DFT results

Calculations on zinc metasilicate (space group Ibam) with DFT-r2SCAN yield a lattice constant a of 9.362 Å, a lattice constant b of 10.87 Å, a lattice constant c of 5.475 Å, a density of 3.373 g/cm³, a mean distance to the nearest neighbour of 1.683 Å and a mean distance from Zn to its 4 nearest neighbours of 1.936 Å. When ZnSiO3 (ilmenite, R-3) is measured, the density is 5.253 g/cm³ (X-ray density, powder X-ray diffraction). With DFT-PBEsol, we obtain for Br5Cs2ITh (space group I4mm) a volume of 40.0 Å³/atom. Calculations on Mn3Nb2Sc (space group P4/mmm) with DFT-r2SCAN yield a net moment of 1.09 μB/atom. Calculations on AgBa2CCo (space group P4/mmm) (P = 3 GPa) with MACE-MPA-0 (machine-learned potential) (remark: without LO-TO splitting) yield a top optical phonon of 688 cm-1. Calculations on H4K3Pd2Rb (space group Amm2) with DFT-r2SCAN yield a mean electronic relative permittivity of 4.851 and a long-wavelength refractive index (mean over directions) of 2.203. With PET-OMat-S (machine-learned potential), we obtain for ordered W0.25Mo0.75N (space group Cmm2) a bulk modulus of 353 GPa. Calculations on GeSi7C2 (space group R3m) (at 4 GPa) with DFT-PBEsol yield a volume of 15.6 Å³/atom. Calculations on B2La2NiPdRh4 (space group I4/mmm) (uniaxial strain ∥ [001]: -3%) with MACE-MPA-0 (machine-learned potential) yield a volume of 15.4 Å³/atom. Calculations on MgN4Si2Zn (space group I-4) with MS1 yield a computed smallest direct gap of 4.113 eV. Calculations on O2SSeSnSr2 (space group Cm) with DFT-r2SCAN yield a mean distance from S to its 2 nearest neighbours of 2.662 Å and a mean distance from Se to its 2 nearest neighbours of 2.783 Å. With DFT-r2SCAN, we obtain for HgMgO3Zn (space group P2/m) (uniaxial strain ∥ [001]: +2%) a volume of 11.9 Å³/atom. With DFT-HSE06, we obtain for Y2Si3Al3 (space group Pmmm) (on the lattice of Y2Ga3Al3) a computed band gap of 0.00 eV. Calculations on CPdV2 (space group R3m) with PET-OMat-S (machine-learned potential) (remark: without LO-TO splitting) yield a top optical phonon of 718 cm-1. With Stillinger-Weber (force field), we obtain for ordered CdSe0.5S0.5 (space group Cmmm) a volume of 28.7 Å³/atom. Calculations on AlCrH6 (space group R-3) with DFT (LDA) yield a net moment of 0.38 μB/atom. With vdW-DF-C09, we obtain for Al2Sr (space group I4_1/amd) an energy of formation of -0.29 eV/atom.